Calculated properties

hydroxylated (-111) surface of monoclinic ZrO2 with 4.5 bridging OH groups per nm², surface Zr atom (bonded to 6 O, and to I of the adsorbate; 1.5 Å below the adsorbate-free surface's top heavy atom) beside intact adsorbed SiH2I2, coverage 0.75 per nm²; r²SCAN ΔSCF on r²SCAN+rVV10 geometries (remark: its lab check passed, but had no case like this; at best metastable, as a reacted form is lower; a bond of the surface opens; less sure for a transition metal in a compound); core-level Zr 3d5/2 binding-energy shift (relative to the substrate's own line) 0.06 eV; initial-state part of the Zr 3d5/2 shift (relative to the substrate's own line) 0.09 eV; final-state (screening) part of the Zr 3d5/2 shift (relative to the substrate's own line) -0.03 eV